Calculated properties

[rev-vdW-DF2] Ta(NH2)F* dissociation to Ta(NH2)* + F* over ε-TaN(10-11) with N termination: breaking Ta-F bond distance at the TS = 3.01 angstrom, magnitude of the TS imaginary frequency with the slab atoms held fixed = 114 cm-1, transition-state net Bader charge of the adsorbate = -0.57 e, zero-point vibrational energy correction to the forward reaction barrier = -0.02 eV
[rev-vdW-DF2] *TaF5 + *SiCl3 → *TaF4 + *SiCl3F on Si-terminated TaSi2(10-12) (remark: further bonds break past the saddle): breaking Ta-F bond distance at the TS = 2.20 angstrom, r(F···Si) of the newly forming bond in the transition structure = 1.80 angstrom, magnitude of the TS imaginary frequency with the slab atoms held fixed = 17 cm-1, transition-state net Bader charge of the adsorbate = -0.78 e, zero-point vibrational energy correction to the forward reaction barrier = -0.01 eV